Computed values

| compound | theory | remark | d$_{min}$(Ta_ads-Ta_surf) [Å] | nearest surface Ta distance from adsorbate Cl [Å] | nearest surface Ta distance from adsorbate N [Å] | maximum Ta-Cl bond length within the adsorbate [Å] | Ta–N bond distance in the adsorbate [Å] |
|---|---|---|---|---|---|---|---|
| TaNCl$_4$/ε-TaN(10$\bar{1}$1) (N-terminated surface) | rev-vdW-DF2 | some starts fell apart, so it may be short-lived | 3.35 | 2.58 | 2.11 | 2.55 | 1.84 |